crystal, symmetry, theory, remark, magnetization M [Bohr magnetons per atom]
CuAlSnSe4, I-4, r²SCAN, -, 0.0
CeNi2Sn2, P4/nmm, r²SCAN, -, 0.0
V2Cu2CaO8, P-1, r2SCAN+U, -, 0.0
MoCaO3, Pnma, PBEsol, -, 0.0
Ti5Sr5O13, P-1, r²SCAN, -, 0.2
Heusler Cu2TiIn, Fm-3m, r²SCAN, -, 0.0
SnCo2Pr2C, Immm, r²SCAN, 4f moments left out, 0.0
Li4O3H3Br, P21/m, HSE06, -, 0.0
MnZnAg2O4, P2/c, r2SCAN+U, -, 0.0
Bi3ScO6, Ia-3, r²SCAN, -, 0.0
Sc4GeSe3, I4/mmm, r2SCAN+rVV10, -, 0.0
chalcopyrite BeGeP2, -, r²SCAN, -, 0.0